Simulation summary

TiTaMo4(100) surface [Cmmm], 4.4 Å film by DFT (PBEsol) => density of states within about 0.2 eV of the Fermi level 1.474 states/eV per atom
TiNb(001) surface [P4/nmm], 6.4 Å film by DFT (PBEsol) => density of states within about 0.2 eV of the Fermi level 1.175 states/eV per atom
Cr3Rh4(100) surface [I4/mmm], 6.6 Å film by DFT (PBEsol) (remark: doubtful) => density of states within about 0.2 eV of the Fermi level 1.197 states/eV per atom, spin polarisation near the Fermi level 4.08 %, largest spin moment on one atom 1.754 μB
IrGe4 [Ccce], (001) surface, 8.5 Å film by HSEsol => density of states within about 0.2 eV of the Fermi level 0.386 states/eV per atom
Y5PdIn4(110) surface [P4/mmm], 5.0 Å film by HSE06 hybrid DFT => density of states within about 0.2 eV of the Fermi level 0.682 states/eV per atom
FeCoPt(110) surface [I4mm], 7.6 Å film by DFT (PBEsol) => density of states within about 0.2 eV of the Fermi level 1.195 states/eV per atom, spin polarisation near the Fermi level -56.68 %, largest spin moment on one atom 2.988 μB
Ni2CuAl3(110) surface [P4/mmm], 8.2 Å film by r2SCAN meta-GGA (remark: doubtful) => density of states within about 0.2 eV of the Fermi level 0.374 states/eV per atom
MgPd3Au3 [P63/m], (10-11) surface, 7.6 Å film by r2SCAN+D3(BJ)-ATM => density of states within about 0.2 eV of the Fermi level 0.313 states/eV per atom